First-principles data

Task: estimate the HSE06-D3(BJ)//r2SCAN+rVV10 result for the etch step PF3(g) → F (on 1 In) + PF2 (on 1 P) (PF3 breaking its P-F bond) on clean (110) surface of InP (1.47 nm² surface cell) (remark: not checked against measurements).
Answer: adsorption energy before reaction (negative if bound) -0.51 eV and reaction energy (from the separated reactants to the product) -0.17 eV

Task: estimate the RPBE//r2SCAN+rVV10 result for the reaction N-Zr(C5H5)(NH2)(NMe2)* + NH3 → N-Zr(C5H5)(NH2)2* + HNMe2 (co-reactant's ligand exchange; following N-H* + ZrCp(NMe2)3 → N-Zr(C5H5)(NMe2)2* + HNMe2 and then N-Zr(C5H5)(NMe2)2* + NH3 → N-Zr(C5H5)(NH2)(NMe2)* + HNMe2; the grafted Zr is bonded to one NH of the surface) on β-phase Si3N4(0001) at coverages of 6.0 NH2 nm⁻² and 6.0 NH nm⁻² (1.50 nm² supercell) (remark: not checked against measurements).
Answer: adsorption energy before reaction (negative if bound) 0.01 eV, reaction energy (from the separated reactants to the separated products) 0.05 eV, reaction energy (from the separated reactants to the separated products, at the best site found) -0.15 eV, reaction energy (from the separated reactants to the adsorbed products, before desorption) 1.04 eV and desorption energy of the gaseous product -0.99 eV

Task: estimate the HSE06-D3(BJ)//r2SCAN+rVV10 result for the reaction O-GaEt2* + H2O → O-GaEt(OH)* + C2H6 (co-reactant's ligand exchange; following O-H* + GaEt3 → O-GaEt2* + C2H6; the grafted Ga is bonded to one O and one OH of the surface) on hydroxylated α-Al2O3(0001), with 15.3 bridging OH per nm² (1.37 nm² cell) (remark: not checked against measurements; includes a rearrangement of the surface).
Answer: adsorption energy before reaction (negative if bound) -0.59 eV

Task: estimate the HSE06-D3(BJ)//r2SCAN+rVV10 result for the etch step (*O)3SiF + H2O(g) → (*O)2SiF(OH) + *OH (H2O breaking the Si-O back bond) on a-SiO2 (1.4 free OH nm⁻²) (Si center, neighbors before reaction F (1.58 Å), O (1.63 Å), O (1.63 Å) and O (1.65 Å), scission of the 1.65 Å bond, 1.45 nm² cell) (remark: not checked against measurements; one patch of a glass that a learned potential made; one site of one small amorphous model; the surface is metastable, as it has a lower form).
Answer: adsorption energy before reaction (negative if bound) -0.84 eV and reaction energy (from the separated reactants to the product) -1.82 eV

Q: What does r2SCAN+rVV10 give for the etch step *Al + *NH2 + HBr(g) → *Al-Br + NH3(g) (HBr turning NH2 into NH3; once the site has reacted with 1 HBr) on AlN(10-10), with one F on each top Al and one H on each top N (0.93 nm² cell) (remark: not checked against measurements; the reference surface relaxed to a lower form)?
A: The adsorption energy before reaction (negative if bound) is -0.43 eV.

Q: What does ωB97M-V//r2SCAN+rVV10 give for the reaction PH3(g) → PH2* + H* (dissociative adsorption; PH2 goes to the Ga atom and H to the As atom) at two bonded surface atoms (bare Ga and bare As) on adsorbate-free GaAs(110) at an in-plane lattice strain of −1.5% (1.31 nm² surface cell) (remark: not checked against measurements)?
A: The adsorption energy before reaction (negative if bound) is -0.77 eV and the reaction energy (from the separated reactants to the product) is -0.50 eV.

Q: What does ωB97M-V//r2SCAN+rVV10 give for the ligand transfer O* + BBr3 → O-BBr2* + Br*, which hands Br to a top Hf atom (originally bonded to 5 O) on bare amorphous HfO2 (1.19 nm² cell) (remark: not checked against measurements; one patch of a glass that a learned potential made)?
A: The adsorption energy before reaction (negative if bound) is -2.60 eV and the reaction energy (from the separated reactants to the product) is -3.77 eV.

Q: What does rev-vdW-DF2//r2SCAN+rVV10 give for the etch step *GeF + HF(g) → *GeF-F + H (on 1 O) (HF splitting its H-F bond) on fluorinated (110) surface of rutile GeO2, with terminal and bridging F at 5.6 and 5.6 nm⁻² respectively (1.07 nm² surface cell) (remark: not checked against measurements; sensitive to the slab's thickness)?
A: The adsorption energy before reaction (negative if bound) is -0.26 eV.

Q: What does HSE06-D3(BJ)//r2SCAN+rVV10 give for the etch step (*Si)2(*SiH)Si• + IF5(g) → (*Si)2(*SiH)SiF + IF4(g) (the dangling bond taking F from IF5) on silicon (100) surface in the 2×1 reconstruction with one hydrogen atom at each end of every dimer (1.18 nm² surface cell) (remark: not checked against measurements)?
A: The adsorption energy before reaction (negative if bound) is -0.39 eV.

Task: estimate the HSE06-D3(BJ)//r2SCAN+rVV10 result for the reaction GaCl3(g) + H* → GaCl2* + HCl(g) (exchange with a surface group; the two bonds swap partners) at a surface Ge atom on Ge(110):H (1.36 nm² surface cell) (remark: not checked against measurements).
Answer: adsorption energy before reaction (negative if bound) -0.82 eV, reaction energy (from the separated reactants to the separated products) -0.13 eV, reaction energy (from the separated reactants to the adsorbed products, before desorption) -0.39 eV and desorption energy of the gaseous product 0.26 eV

Q: What does r2SCAN+rVV10 give for the reaction GaCl3(g) → GaCl2* + Cl* (dissociative adsorption) at the two atoms of one dimer (bare As and bare As) on clean AlAs(001) with a c(4×4)β surface reconstruction (site on the central dimer of its block, 1.28 nm² cell) (remark: not checked against measurements)?
A: The adsorption energy before reaction (negative if bound) is -0.96 eV and the reaction energy (from the separated reactants to the product) is -0.68 eV.

Task: estimate the RPBE//r2SCAN+rVV10 result for the reaction Si2H6(g) → SiH3* + SiH3* (dissociative adsorption; SiH3 goes to the C atom and SiH3 to the Si atom) at an atom of a step's edge and the lower terrace's nearest (bare Si and bare C) on otherwise H-covered 4H-SiC(000-1) with bilayer steps (2.62 nm² cell) (remark: not checked against measurements).
Answer: adsorption energy before reaction (negative if bound) 0.10 eV and reaction energy (from the separated reactants to the product) -1.14 eV

Task: estimate the rev-vdW-DF2//r2SCAN+rVV10 result for the ligand transfer F* + NbCl5 → Cl* + NbFCl4, which hands Cl to a top Zr atom (originally bonded to 5 F and 3 O) on fluorinated monoclinic ZrO2(-111), with 18.0 F per nm² (1.33 nm² cell) (remark: not checked against measurements; the starting site has a lower form; the surface is metastable, as it has a lower form).
Answer: adsorption energy before reaction (negative if bound) -0.57 eV, reaction energy (from the separated reactants to the adsorbed products, before desorption) -0.10 eV and reaction energy (from the separated reactants to the separated products, in the surface's lowest form found) 0.18 eV

Q: What does RPBE//r2SCAN+rVV10 give for the reaction H2O(g) → OH* + H* (dissociative adsorption) at the two atoms of one dimer (bare C and bare C) on otherwise H-covered diamond(001)-2×1 (1.01 nm² cell) (remark: not checked against measurements)?
A: The adsorption energy before reaction (negative if bound) is -0.09 eV and the reaction energy (from the separated reactants to the product) is -2.28 eV.

Task: estimate the rev-vdW-DF2//r2SCAN+rVV10 result for the ligand transfer F* + Al(CH3)3 → CH3* + AlF(CH3)2, which hands CH3 to the added Al atom (originally bonded to 5 F; already with 2 CH3 in place of as many F) on α-AlF3(01-12) plus one AlF3 unit (1.92 nm² surface cell) (remark: not checked against measurements).
Answer: adsorption energy before reaction (negative if bound) -1.69 eV and reaction energy (from the separated reactants to the separated products, in the surface's lowest form found) 0.74 eV

Q: What does HSE06-D3(BJ)//r2SCAN+rVV10 give for the reaction N-GaMe2* + N → N-GaMe(CH2)* + NH (hydrogen abstraction by a radical; following N-H* + GaMe3 → N-GaMe2* + CH4; the grafted Ga is bonded to one N and one NH2 of the surface) on GaN(10-10) slab whose top Ga atoms each carry one NH2 and whose top N atoms each carry one H (0.99 nm² supercell) (remark: not checked against measurements; no other adsorption site was searched)?
A: The adsorption energy before reaction (negative if bound) is -0.07 eV.

Q: What does rev-vdW-DF2//r2SCAN+rVV10 give for the reaction AsH2C(CH3)3(g) + Cl* → AsHC(CH3)3* + HCl(g) (exchange with a surface group; the molecule's H atom bonds to the surface group's Cl atom, and the rest of the molecule stays on the surface) at a surface Ga atom on otherwise clean GaP(110) (next to one H-capped P atom, supercell area 1.25 nm²) (remark: not checked against measurements)?
A: The adsorption energy before reaction (negative if bound) is -1.00 eV and the reaction energy (from the separated reactants to the separated products) is 0.70 eV.

Task: estimate the RPBE//r2SCAN+rVV10 result for the etch step CF4(g) → CF3 (on 1 Co) + F (on 1 Si) (CF4 breaking its C-F bond) on bare CoSi2(111), ending in a Si-Co-Si trilayer (1.10 nm² cell) (remark: not checked against measurements).
Answer: adsorption energy before reaction (negative if bound) 0.08 eV, reaction energy (from the separated reactants to the product) -0.31 eV and energy of the same dissociation (from the separated reactants to its lowest product found, which may be bonded otherwise than in the equation) -0.61 eV

Q: What does HSE06-D3(BJ)//r2SCAN+rVV10 with a ωB97M-V cluster correction give for the etch step (*Ge)2(*SiH)Ge• + HBr(g) → (*Ge)2(*SiH)GeBr + H(g) (the dangling bond taking Br from HBr) on Si0.5Ge0.5(100)-2×1 with one H saturating the dangling bond of each dimer atom (1.22 nm² surface cell) (remark: not checked against measurements; one random arrangement of the alloy)?
A: The adsorption energy before reaction (negative if bound) is -0.17 eV, the reaction energy (from the separated reactants to the separated products) is 0.58 eV, the reaction energy (from the separated reactants to the adsorbed products, before desorption) is 0.57 eV and the desorption energy of the gaseous product is 0.01 eV.

Q: What does rev-vdW-DF2//r2SCAN+rVV10 give for the reaction BCl3 → BCl2* + Cl* (dissociative adsorption) on bare Pt(111) (1.07 nm² cell) (remark: not checked against measurements; its electronic state is in doubt)?
A: The adsorption energy before reaction (negative if bound) is -0.91 eV, the reaction energy (from the separated reactants to the product) is -0.88 eV and the reaction energy (from the separated reactants to the product, at the best site found) is -1.32 eV.

Task: estimate the RPBE//r2SCAN+rVV10 result for the ligand transfer F* + BCl3 → Cl* + BFCl2, which hands Cl to a top Zn atom (originally bonded to 4 F and 1 O; already with 1 Cl in place of as many F) on fluorinated (10-10) facet of wurtzite-phase ZnO carrying 11.9 F per square nanometre (1.34 nm² surface cell) (remark: not checked against measurements; the surface is metastable, as it has a lower form).
Answer: adsorption energy before reaction (negative if bound) 0.96 eV, reaction energy (from the separated reactants to the separated products) -0.84 eV, reaction energy (from the separated reactants to the adsorbed products, before desorption) -0.42 eV and desorption energy of the gaseous product -0.41 eV

Task: estimate the ωB97M-V//r2SCAN+rVV10 result for the ligand transfer O* + COF2 → O-COF* + F*, which hands F to a top Ti atom (originally bonded to 5 O) on (110)-oriented rutile TiO2 with a bare surface (1.15 nm² surface cell) (remark: not checked against measurements; sensitive to the slab's thickness).
Answer: adsorption energy before reaction (negative if bound) -1.28 eV and reaction energy (from the separated reactants to the product) -2.52 eV

Q: What does ωB97M-V//r2SCAN+rVV10 give for the ligand transfer F* + TiCl4 → Cl* + TiFCl3, which hands Cl to a top Hf atom (originally bonded to 6 F; already with 1 Cl in place of as many F) on HfF4(100) (1.52 nm² cell) (remark: not checked against measurements)?
A: The adsorption energy before reaction (negative if bound) is -0.98 eV, the reaction energy (from the separated reactants to the separated products) is 0.26 eV, the reaction energy (from the separated reactants to the adsorbed products, before desorption) is -0.39 eV and the desorption energy of the gaseous product is 0.65 eV.